ordered In0.5Ga0.5AlO3 (space group R3, No. 146) | PBEsol | bulk modulus 211 GPa
MgZn$_{3}$Se$_{4}$ (space group Pm-3m) | PBE | bulk modulus 67 GPa
SnSi3 (space group Cm) | PBEsol | bulk modulus 74 GPa
Hf$_{4}$CN$_{2}$ (space group I-4m2) | PET-OMAD-S (machine-learned potential) | bulk modulus 212 GPa
HfZr$_{4}$Ta$_{2}$N$_{7}$ (space group C2/m) | PET-MAD-S 1.6 (machine-learned potential) | bulk modulus 225 GPa
ZrInN$_{2}$ (space group P4/mmm) | PET-MAD-S 1.6 (machine-learned potential) | bulk modulus 207 GPa
Zn$_{4}$CdHgS$_{6}$ (space group Pm) | Stillinger-Weber (force field) | bulk modulus 82 GPa
HfTiSn2S8 (space group C2/m) | PBEsol | bulk modulus 42 GPa